First-principles data

r2SCAN+rVV10 run on pyridine/Re(0001), clean surface, adsorbed as the whole molecule, 0.95 per square nanometre finished: E_def(surface) = 0.14 eV, E(adsorbate in adsorbed geometry) − E(relaxed free adsorbate) = 1.28 eV, adsorbate-surface interaction energy relative to the deformed fragments = -4.06 eV, nonlocal dispersion contribution to the adsorption energy = -0.74 eV
HISS run on indium phosphide, P_In, net spin moment: 0 μB for charge +2, 1 μB for charge +1 (remark: such barriers missed their lab check, and real ones can be far lower) finished: Marcus barrier for electron capture in charge state +2 = 0.00 eV, classical thermal barrier for hole capture from the 1D configuration-coordinate model, starting charge state +1 = 0.07 eV, Marcus-theory energy barrier to hole capture, initial charge +1 = 0.16 eV
rev-vdW-DF2//r2SCAN+rVV10 run on bare Si0.5Ge0.5(100), with buckled dimers (p(2×2)), etch step NF3(g) → F (on 1 Si) + NF2 (on 1 Ge) (NF3 breaking its N-F bond), 1.22 nm² cell (remark: not checked against measurements; one random arrangement of the alloy) finished: reactant adsorption energy (negative if bound) = -0.18 eV, E(product) − E(separated reactants) = -3.73 eV
RPBE on rescaled r2SCAN geometries run on NbAs (space group I41md), free-standing 0.68 nm thick (112) film, 6 atomic layers, unlike faces with the top one Nb-terminated, with 3.2 N atoms/nm² adsorbed in an ordered layer on the top face (remark: this method missed its lab check on elements' work functions) finished: WF (avg. of top and bottom faces) = 4.52 eV
r2SCAN+rVV10 run on rhombohedral bismuth selenide (space group R3̄m), Ta_Bi finished: shortest Ta–Se bond length, q = +2 = 2.54 angstrom, displacement of Ta from the lattice site in charge state +2 = 0.12 angstrom
optB86b-vdW on r2SCAN geometries run on zirconium carbide (space group Fm3̄m), vacancy-mediated migration of Ag, replacing zirconium, with a zirconium-site vacancy as its partner (remark: the same calculation in r2SCAN missed its lab check; a lower resting form isn't counted; an upper bound; a lower path may be missing) finished: diffusion activation energy at constant vacancy concentration = 1.17 eV
rev-vdW-DF2 run on gaseous Ba2(C9H19N4)4 (C9H19N4 has SMILES CC(=CC(C)=NN(C)C)[N-]N(C)C), from the crystal with space group P1̄, 1 formula unit per primitive cell finished: dipole moment magnitude = 0.00 D, harmonic frequency of the softest vibrational mode = 15 cm^-1, average Ba–N bond length = 2.900 angstrom, average Ba–C bond length = 3.127 angstrom, mean bridged Ba-Ba distance = 4.118 angstrom
r2SCAN run on amorphous Ga-Zn oxide (Ga:Zn = 2:1), O atom (bonded to 2 Ga and 1 Zn; 3.93 Å from the defect) at interstitial H (charge -1; as a hydroxyl; nearest metals Ga at 2.3 Å, Zn at 2.4 Å, Ga at 2.5 Å, Ga at 2.5 Å and Zn at 2.7 Å) (remark: such values missed their lab check; a learned potential made the glass; metals trap two of the electrons; includes a lasting rearrangement of the glass) finished: C_Q (e²qQ/h) of ¹⁷O = 5.74 MHz, quadrupolar asymmetry = 0.28